compound & system & theory & remark & result \\
\hline
amorphous SiO$_{2}$ with a surface concentration of 1.4 free –OH sites/nm² & etch step (*O)3Si(OH) + HF(g) + NH3(g) → (*O)3SiF + H2O(g) + NH3(g) (HF replacing OH, with NH3 as the proton's relay), initial coordination shell of the reacting Si: 4 O at 1.62, 1.63, 1.65 and 1.66 Å, scissile bond 1.62 Å, supercell area 1.45 nm² & HSE06-D3(BJ)//r2SCAN+rVV10 with a CCSD(T) cluster correction & r2SCAN+rVV10 missed its lab check on barriers; a lower path may exist; one patch of a glass that a learned potential made; one site of one small amorphous model; the surface is metastable, as it has a lower form & activation barrier (from the adsorbed state) 0.66 eV; transition-state energy (relative to the separated reactants) -0.62 eV; reverse barrier (from an intermediate) 0.45 eV; overall barrier (largest rise from any state to a later one, desorption included) 0.89 eV \\
Si(100)-(2×1), with one H on each dimer atom & reaction Si-H* + Mn(EtCp)2 → Si-Mn(EtCp)* + EtCpH (ligand exchange on a hydrogen-ended surface), 1.18 nm² cell & RPBE//r2SCAN+rVV10 & not checked against measurements; a higher saddle may lie on the way; a spin crossing wasn't calculated; its electronic state is in doubt; the path was followed in a higher electronic state; the saddle covers only a later part of the step & activation barrier (from the adsorbed state) 1.94 eV; overall barrier (largest rise from any state to a later one, desorption included) 1.94 eV \\
H-terminated Ge(111) (one H per surface Ge atom) & etch step (*Ge)SiH2(OH) + HCl(g) → *GeH + SiH2Cl(OH)(g) (HCl breaking the last Si-Ge back bond), in-plane cell area of 1.25 nm² & HSE06-D3(BJ)//r2SCAN+rVV10 with a CCSD(T) cluster correction & r2SCAN+rVV10 missed its lab check on barriers & activation barrier (from the adsorbed state) 1.62 eV; transition-state energy (relative to the separated reactants) 1.33 eV; reverse barrier (from the adsorbed products) 2.17 eV \\